## Mg2V2O7 [C2/c], neutral O vacancy (site 3 of 4), 44-atom cell
PBEsol results
net spin moment of the cell: 1.996 μB

## monoclinic AgCoF₄ [P2/m], nickel on the cobalt site, 1 in 4
vdW-DF-cx results
net spin moment of the cell: 2.999 μB
largest spin moment on one atom: 2.938 μB

## BaCaGeS4 [P21/m], Br substituting for S (site 1 of 3), 1 in 16
LAK results
net spin moment of the cell: 1 μB
largest spin moment on one atom: 0.298 μB

## AgTlGeF6 [F-43m], neutral Ge-on-Ag antisite, 36-atom cell
r2SCAN results
net spin moment of the cell: 0.999 μB
largest spin moment on one atom: 0.224 μB

## baddeleyite-type TaNO, zinc on the tantalum site, 1 in 8
r2SCAN+D3(BJ) results
net spin moment of the cell: 1 μB
largest spin moment on one atom: 0.295 μB

## In6GaAlN8 [Pm], neutral In vacancy (site 4 of 6), 32-atom cell
SCAN+rVV10 results
net spin moment of the cell: 3 μB
largest spin moment on one atom: 0.559 μB

## rock-salt SrS [Fm-3m], neutral Sr vacancy, 32-atom cell
PBEsol results
remark: doubtful: the moment doesn't fit the electron count, so bands are partly filled on this k-mesh
net spin moment of the cell: 1.768 μB
largest spin moment on one atom: 0.184 μB

## monoclinic Cs₂NH₅ [Cm], neutral missing hydrogen atom (site 1 of 4), 32-atom cell
mBEEF results
net spin moment of the cell: 1 μB
largest spin moment on one atom: 0.039 μB

## monoclinic Cs₃BP₂ [C2/c], tin on the phosphorus site, 1 in 8
MVS results
net spin moment of the cell: 0.998 μB
largest spin moment on one atom: 0.213 μB

## zircon LuVO₄, iron on the vanadium site, 1 in 6
PBEsol results
net spin moment of the cell: 3 μB
largest spin moment on one atom: 2.001 μB

## rhombohedral Ba₃Cr₂S₆ [R3̄c], strontium on the barium site, 1 in 12
r2SCAN+rVV10 results
remark: not the ground state
net spin moment of the cell: 24 μB
largest spin moment on one atom: 2.996 μB

## tetragonal Ni₆InSn [P4/mmm], neutral missing indium atom, 32-atom cell
LDA results
remark: doubtful
net spin moment of the cell: 4.707 μB

## tetragonal SrClBr [P4/nmm], neutral bromine self-interstitial, 24-atom cell
PBEsol+D3(BJ) results
net spin moment of the cell: 0.994 μB
largest spin moment on one atom: 0.280 μB

## orthorhombic In₈PAs₇ [Amm2], iron on the indium site (site 3 of 5), 1 in 16
r2SCAN results
net spin moment of the cell: 5 μB
largest spin moment on one atom: 3.612 μB

## 1T-HfSe2 [P-3m1], Re substituting for Hf, 1 in 18
LDA results
remark: doubtful
net spin moment of the cell: 0.000 μB
largest spin moment on one atom: 0.000 μB

## monoclinic HfBr₂I₂ [P2/c], neutral missing bromine atom, 30-atom cell
r2SCAN+D3(BJ) results
net spin moment of the cell: 1 μB
largest spin moment on one atom: 0.278 μB

## hexagonal BaTiO₃, vanadium on the titanium site (site 1 of 2), 1 in 6
MVS results
net spin moment of the cell: 1.022 μB
largest spin moment on one atom: 0.928 μB

## beta-GaN, chromium on the gallium site, 3.7% Cr
HSE06 results
net spin moment of the cell: 3 μB
largest spin moment on one atom: 2.778 μB

## monoclinic InAl₇N₈ [Pm], carbon on the nitrogen site (site 2 of 8), 1 in 16
LDA results
remark: doubtful
net spin moment of the cell: 0.455 μB
largest spin moment on one atom: 0.278 μB

## HgZn3S3Te [R3m], neutral S vacancy (site 1 of 3), 32-atom cell
PBEsol results
remark: doubtful: the moment doesn't fit the electron count, so bands are partly filled on this k-mesh
net spin moment of the cell: 0.968 μB
largest spin moment on one atom: 0.072 μB

## orthorhombic VSe [Cmcm], molybdenum on the vanadium site, 1 in 16
HLE16 results
remark: doubtful: the moment doesn't fit the electron count, so bands are partly filled on this k-mesh
net spin moment of the cell: 0.596 μB
largest spin moment on one atom: 3.020 μB

## trigonal AlSiCN [P3m1], bismuth on the silicon site, 1 in 18
TM results
net spin moment of the cell: 1 μB
largest spin moment on one atom: 0.171 μB

## monoclinic Ba₂LaTaO₆ [C2/m], rubidium on the barium site, 25% Rb
mTASK results
net spin moment of the cell: 1 μB
largest spin moment on one atom: 0.603 μB

## orthorhombic BaAl₂S₂Se₂ [Cccm], arsenic on the sulfur site, 1 in 8
r2SCAN+D4 results
net spin moment of the cell: 1 μB
largest spin moment on one atom: 0.393 μB